Within r²SCAN ΔSCF on r²SCAN+rVV10 geometries, a Cl atom (bonded to Hf; one of 4 alike) of intact adsorbed HfCl4 on amorphous SiO2 with 4.1 F per nm² (coverage 0.69 per nm²) (remark: not checked against measurements; one small patch, and a learned potential made the glass; the surface is metastable, as it has a lower form) is found to have a Cl 2p3/2 BE shift (reference: Cl attached to Hf in HfCl<sub>4</sub> vapor) of -0.74 eV, an initial-state component of the Cl 2p3/2 binding energy shift with respect to Cl bound to Hf in gaseous HfCl<sub>4</sub> of -0.06 eV and a screening term in ΔE<sub>B</sub>(Cl 2p3/2) relative to Hf-bound Cl in HfCl<sub>4</sub>(g) of -0.68 eV.

Within PBEsol ΔSCF on r²SCAN+rVV10 geometries, a Cl atom (bonded to 2 Hf of the surface) of reacted SiCl4 (split into Cl3Si (on Hf and O) and Cl (on Hf)) on bare monoclinic HfO2(-111) (coverage 0.76 per nm²) (remark: not checked against measurements; other products may be lower) is found to have a Cl 2p3/2 BE shift (reference: Cl attached to Si in SiCl<sub>4</sub> vapor) of -3.15 eV.

A Cl atom (in ClMoO2; bonded to Mo) of reacted MoO2Cl2 (split into ClMoO2 (on O and Ru) and Cl (on Ru)) on 0.25 ML O(hcp)/Ru(0001)-(2×2) (adsorption density 0.99 nm⁻²) was studied in RPBE ΔSCF on r²SCAN+rVV10 geometries (remark: not checked against measurements; other products may be lower), where its BE(Cl 2p3/2) + Φ(adsorbate-free surface) − BE(Cl 2p3/2, Cl bonded to Mo in MoO<sub>2</sub>Cl<sub>2</sub> gas) equals -3.01 eV.

Within PBEsol ΔSCF on r²SCAN+rVV10 geometries, a Cl atom (bonded to Si, and to Zn of the surface) of intact adsorbed SiCl4 on bare amorphous InGaZnO4 (coverage 0.86 per nm²) (remark: not checked against measurements; one small patch, and a learned potential made the glass; at best metastable, as a reacted form is lower) is found to have a Cl 2p3/2 BE shift (reference: Cl attached to Si in SiCl<sub>4</sub> vapor) of -1.20 eV.

A Cl atom (in Cl3Zr; bonded to Zr; one of 3 alike) of reacted ZrCl4 (split into Cl3FZr (with F from the slab, on F) and Cl (on Si)) on (2×1)-reconstructed Si(100) surface with each dimer atom capped by one F (adsorption density 0.85 nm⁻²) was studied in PBEsol ΔSCF on r²SCAN+rVV10 geometries (remark: not checked against measurements; other products may be lower), where its Cl 2p3/2 BE shift (reference: Cl attached to Zr in ZrCl<sub>4</sub> vapor) equals -1.35 eV.

A Cl atom (bonded to Ir of the surface; one of 3 alike) of reacted GeCl4 (split into ClGe (on Ir) and 3 × Cl (on Ir)) on (2×2) phase of fcc-site O on Ir(111) at 1/4 ML coverage (adsorption density 0.98 nm⁻²) was studied in r²SCAN ΔSCF on r²SCAN+rVV10 geometries (remark: not checked against measurements; other products may be lower), where its BE(Cl 2p3/2) + Φ(adsorbate-free surface) − BE(Cl 2p3/2, Cl bonded to Ge in GeCl<sub>4</sub> gas) equals -3.92 eV, its Cl 2p3/2 XPS shift due to initial-state effects, relative to Ge-bound Cl in GeCl<sub>4</sub> vapor, after adding the work function of the surface without adsorbate equals -0.90 eV and its final-state component ΔE<sub>final</sub> of the Cl 2p3/2 shift from Cl bonded to Ge in GeCl<sub>4</sub> gas, after addition of the work function of the surface without adsorbate equals -3.02 eV.

A Cl atom (bonded to Si; accepting 2 H bonds from O; one of 2 alike) of intact adsorbed Si2Cl6 on hydroxylated α-Al<sub>2</sub>O<sub>3</sub>(0001) slab carrying 15.3 bridging OH groups per square nanometer of surface (adsorption density 0.73 nm⁻²) was studied in r²SCAN ΔSCF on r²SCAN+rVV10 geometries (remark: not checked against measurements; partly dissociated, with a bond stretched by over 18%; a bond of the surface opens), where its Cl 2p3/2 BE shift (reference: Cl attached to Si in Si<sub>2</sub>Cl<sub>6</sub> vapor) equals -4.27 eV, its initial-state component of the Cl 2p3/2 binding energy shift with respect to Cl bound to Si in gaseous Si<sub>2</sub>Cl<sub>6</sub> equals -3.01 eV and its screening term in ΔE<sub>B</sub>(Cl 2p3/2) relative to Si-bound Cl in Si<sub>2</sub>Cl<sub>6</sub>(g) equals -1.26 eV.

Within PBEsol ΔSCF on r²SCAN+rVV10 geometries, a Cl atom (bonded to 3 Mo of the surface) of the adsorbed product of the step BCl3 → BCl2* + Cl* on pristine molybdenum (110) substrate (adsorption density 0.89 nm⁻²) (remark: not checked against measurements; the product may have lower forms) is found to have a BE(Cl 2p3/2) + Φ(adsorbate-free surface) − BE(Cl 2p3/2, Cl bonded to B in BCl<sub>3</sub> gas) of -2.65 eV.